gaseous SnMe(NH2)3, name: triamido(methyl)tin
functional: ωB97M-V//ωB97X-D3(BJ)
weight of N-centered 2p orbitals in the vertical-ionization hole orbital: 98 %
root-mean-square (RMS) radius of the orbital from which the electron is removed in vertical ionization: 2.1 angstrom

gas-phase reaction CH3NHCH2CH2N(CH3)CH3 → CH3N(CH3)CH2CH2NCH2 + H2
functional: ωB97M(2)//PBE0-D3(BJ)
remark: the same calculation in ωB97M-V missed its lab check on main-group barriers
transition-state enthalpy relative to reactants at 298 K, one step: 291.5 kJ mol⁻¹

CF4 on clean C54-TiSi2(001), molecularly adsorbed at 0.64 per nm²
functional: r²SCAN+rVV10
remark: the thin slab distorts; the surface is metastable, as it has a lower form
q_ads (Bader, net): -0.05 e
ΔΦ_ads: -0.23 eV

amorphous In-Ga oxide (In:Ga = 3:1), Ga atom (bonded to 4 O at 1.83 to 1.87 Å), defect-free, quenched sample 1
functional: r²SCAN with semicore states
remark: such values missed their lab check; a learned potential made the glass
⁷¹Ga C_Q: 25.1 MHz

perovskite (SrZrO3)_8 containing 6 substitutional Ca at Sr positions, one quasi-random supercell, stress: none, space group: P21/m, pseudocubic axes: a ≤ b ≤ c
functional: PBEsol on r²SCAN+rVV10 geometries
remark: this method missed its lab check
electronic dielectric constant along a: 4.64
high-frequency relative permittivity ε∞ in the b direction: 4.69
high-frequency relative permittivity parallel to the c axis: 4.72

adsorbate-free (111) surface of CoSi2 with Si/Co/Si as its top three atomic layers, intact adsorbed MoO2Cl2, surface coverage 0.91 nm⁻²
functional: r²SCAN on r²SCAN+rVV10 geometries
remark: partly dissociated, with a bond stretched by over 18%
Φ_(surface+adsorbate): 5.77 eV

the reaction Al(N(CH3)2)3* + TiI4* → Al(N(CH3)2)3I* + TiI3* on Al-terminated Al3Ti(110)
functional: optB88-vdW//rev-vdW-DF2
remark: the same calculation in rev-vdW-DF2 missed its lab check; close to its periodic image, so may depend on the cell's size; only an estimate, as no saddle converged
barrier height from the separately adsorbed reactants: 0.97 eV

diffusion of the Si self-interstitial along the coincidence interface of C54 TiSi2(001) with Si-terminated 3C-SiC(111), matched at 3:7 surface cells, rotated by 10.7°, SiC strained by 1.6% and 1%, with a the shortest axis and c the longest
functional: DFT-PBEsol
remark: the same calculation in r2SCAN missed its lab check; an idealized interface; may depend on the cell's width
Em along [110]: 0.87 eV
migration barrier in the plane, perpendicular to [110]: 0.87 eV
lowest-direction migration energy relative to bulk: 0.77 eV
migration barrier in the easiest direction minus the bulk's, plus the segregation energy: 0.26 eV

otherwise H-terminated Si(001)-(2×1), reaction SnH3* + H* → SnH2* + H2(g) (elimination from an adsorbed fragment; the group's H leaves with the other site's H) at neighbouring atoms of two dimers in one row (Ge-SnH3 and Ge-H), 2.36 nm² surface cell
functional: rev-vdW-DF2//r²SCAN+rVV10
remark: not checked against measurements; a spin crossing wasn't calculated; its electronic state is in doubt; the path's product lies well above the lowest
ΔE‡_rev (adsorbed products): -0.08 eV

α-Al2O3 [R-3c], Fe on Al's site, in its lowest form at each charge
functional: DFT (r2SCAN)
remark: not checked against measurements
relaxation volume at charge +1, Fermi level at the top of the valence band: 0.8 Å³
relaxation volume ΔV_rel of the +1 charge state, Fermi energy at the conduction band edge: 8.7 Å³

CO substituting for S in freestanding monolayer 2H-MoS2
functional: r²SCAN+rVV10+SOC
remark: such values missed their lab check
(−/2−) charge transition level above the VBM: 2.36 eV
(−/2−) charge transition level below the CBM: -0.63 eV
(-1/-2) charge transition level relative to the vacuum level: -3.77 eV

gas-phase reaction Ta(nPr)Cl4 → TaHCl4 + propene
functional: PBE0-D3(BJ)
remark: not checked against measurements
enthalpy of reaction at 298 K: 122.1 kJ mol⁻¹
reaction entropy at 298 K and 1 bar: 172 J/(mol K)

Ca-doped polar orthorhombic HfO2 (Pca2₁) with Ca on 6.25% of cation sites and charge-compensating vacancies on 3.12% of O sites, (001)-oriented film, ε = +2% (biaxial), one Hf30Ca2O62 special quasirandom structure, monodomain, x1 along the long cell axis, x3 along P referenced to fluorite
functional: DFT-PBEsol
remark: not checked against measurements
stiffness tensor element c44: 77 GPa
stiffness tensor element c55: 58 GPa
stiffness tensor element c66: 90 GPa

the gas-phase reaction Zr(N(CH3)2)4 + SiH3NHSiH3 → Zr(N(SiH3)2)(N(CH3)2)3 + HN(CH3)2, second reactant: a molecular model of an imide bridge; surface modeled: silicon nitride
functional: ωB97M-V//ωB97X-D3(BJ)
Eckart tunneling correction factor for the highest transition state at 100 °C: 1
Eckart tunneling correction factor for the highest transition state at 200 °C: 1
Eckart tunneling correction factor for the highest transition state at 300 °C: 1
Eckart tunneling correction factor for the highest transition state at 400 °C: 1

Mo solute at the Σ9 (221)[1-10] STGB in fcc Cu, taking the place of copper atoms, 2.61 solute atoms per square nanometre
functional: DFT-PBEsol
remark: the functionals differ on the solute's moment
magnetic moment of the Mo solute: 0.00 μB

4H-silicon carbide, substitutional F impurity at the C site, 4H polytype, hexagonal C site, charge state +1, F relaxed off-center, free-carrier scattering neglected, defect concentration 1×10²⁰ cm⁻³
functional: PBEsol (partly with r²SCAN force constants) + T-matrix and Boltzmann transport
remark: the same calculation in r2SCAN missed its lab check on dopants that give free carriers; the defect's scattering is probably a little low; from a small supercell, whose images affect the defect strongly; rough, as an atom is too loosely held to be harmonic
avg. phonon-defect relaxation rate 1/τ_def (f = 2 THz): 2.7 ns⁻¹
avg. phonon-defect relaxation rate 1/τ_def (f = 3 THz): 57 ns⁻¹
avg. phonon-defect relaxation rate 1/τ_def (f = 4 THz): 290 ns⁻¹
avg. phonon-defect relaxation rate 1/τ_def (f = 6 THz): 140 ns⁻¹
avg. phonon-defect relaxation rate 1/τ_def (f = 8 THz): 100 ns⁻¹
avg. phonon-defect relaxation rate 1/τ_def (f = 12 THz): 100 ns⁻¹

vapor-phase ligand metathesis of TiI4 with Si2H6 giving TiHI3 and SiH3SiH2I
functional: ωB97M-V//ωB97X-D3(BJ)
remark: not checked against measurements
ΔH_rxn at 298 K: 76.4 kJ mol⁻¹
Gibbs free energy of reaction at 100 °C and 1 bar: 60.9 kJ mol⁻¹
Gibbs free energy of reaction at 200 °C and 1 bar: 56.2 kJ mol⁻¹
Gibbs free energy of reaction at 300 °C and 1 bar: 51.4 kJ mol⁻¹
Gibbs free energy of reaction at 400 °C and 1 bar: 46.5 kJ mol⁻¹

β-Si3N4(0001) with 6.0 NH2 and 6.0 NH per nm², N atom (in C9H17HfN2; bonded to 2 C and Hf; accepting an H bond from N; one of 2 alike) of the adsorbed product of the step N-H* + HfCp(NMe2)3 → N-Hf(C5H5)(NMe2)2* + HNMe2, coverage 0.67 per nm²
functional: r²SCAN ΔSCF on r²SCAN+rVV10 geometries
remark: its lab check passed, but had no case like this; the product may have lower forms
BE(N 1s) relative to E_vac of the surface prior to adsorption (single-line experimental calibration): 401.99 eV
N 1s CLS relative to the substrate component: 1.57 eV
initial-state N 1s chemical shift referenced to the substrate signal: 1.30 eV
final-state contribution to the N 1s core-level shift relative to the substrate peak: 0.27 eV

gaseous Se(NCO)2, name: bis(isocyanato)selenium
functional: ωB97M-V//ωB97X-D3(BJ)
selenium 4p content of the orbital containing the added electron in the relaxed negative ion: 79 %
nitrogen 2p content of the orbital containing the added electron in the relaxed negative ion: 9 %
oxygen 2p content of the orbital containing the added electron in the relaxed negative ion: 7 %
carbon 2p content of the orbital containing the added electron in the relaxed negative ion: 4 %
rms radius of the anion orbital holding the extra electron after geometry relaxation: 1.9 angstrom

amorphous In-Ga-Zn oxide (In:Ga:Zn = 1:3:6), In atom (with a share of the trapped electrons; neighbours O at 2.18, 2.25, 2.32 and 2.45 Å; nearest metal Zn at 2.91 Å; 2.85 Å from the defect) at an O vacancy holding one H (charge -1; as H on metal; the missing O was bonded to 1 In, 1 Ga and 2 Zn; nearest metals Ga at 1.9 Å, Zn at 2.0 Å, Zn at 2.3 Å, In at 2.9 Å and Zn at 3.5 Å)
functional: DFT (r2SCAN)
remark: a learned potential made the glass; it may ionize in a larger cell; metals trap two of the electrons, and in HSE06 such forms are almost never as stable as charge +1
increase in s-electron count within the atomic sphere relative to the same atom without the defect: 0.26

gas-phase reaction Ir(Me-amd)(C2H4)2 → Ir(Me-amd)(C2H4) + C2H4, Me-amd: N,N'-dimethylacetamidinato
functional: a collision-limit estimate on ωB97M-V//PBE0-D3(BJ)
remark: not checked against measurements
upper limit of log10 k∞ (k∞ in s⁻¹) at 200 °C: -3.0
upper limit of log10 k∞ (k∞ in s⁻¹) at 300 °C: 0.8
upper limit of log10 k∞ (k∞ in s⁻¹) at 400 °C: 3.4

orthorhombic antipolar Hf0.5Zr0.5O2 (space group No. 61, Pbca) containing scandium on 6.25% of its cation sites and charge-balancing oxygen vacancies on 1.56% of its O sites, epitaxially strained to the (111) plane of the polar phase at +3% biaxial strain, in its own lowest-energy orientation, single Hf15Zr15Sc2O63 SQS
functional: r²SCAN+rVV10
remark: not checked against measurements
energy above the polar Pca2_1 film: -0.1 meV per formula unit

ZnF2(110), reaction Zn(hfac)2* → Zn vacancy + Zn(hfac)2(g) at a top Zn atom (originally bonded to 5 F), 1.65 nm² cell
functional: RPBE//r²SCAN+rVV10
remark: not checked against measurements; a state may be metastable; a structure isn't fully relaxed
desorption energy of the etching product: -1.79 eV

[HfCl(OH)5]2- in aqueous media, oct., spin mult. 1
functional: ωB97M-V/SMD//B3LYP-D4 with no outer waters
energy of the highest occupied molecular orbital: -9.477 eV
E_LUMO (possibly a diffuse state): 0.827 eV
continuum solvation free energy ΔG_solv: -860.0 kJ mol⁻¹
dipole moment (origin at the center of mass): 3.76 D